DFT results

Compound, Symmetry, Case, Theory, E_form [eV]
HfTi2C3, #139, "neutral C vacancy defect (next to 4 Hf and 2 Ti), vs. pure elements, 30 atoms/cell", DFT-r2SCAN, 1.06